First-principles data

[rev-vdW-DF2//r2SCAN+rVV10] amorphous Al2O3 with 7.2×10¹⁴ F atoms/cm², reaction AlI* + 2 F* → Al vacancy + AlF2I(g) at a top Al atom (originally bonded to 2 O and 2 F), 1.11 nm² surface cell (remark: not checked against measurements; one patch of a glass that a learned potential made; the surface is metastable, as it has a lower form): desorption energy (E_des) of the etch product = 2.73 eV
[HSE06-D3(BJ)//r2SCAN+rVV10] HfF4(100) + 1 HfF4 unit, reaction HfBr3* + F* → HfFBr3(g) at the added Hf atom (originally bonded to 6 F), 1.52 nm² surface cell (remark: not checked against measurements): desorption energy (E_des) of the etch product = 1.63 eV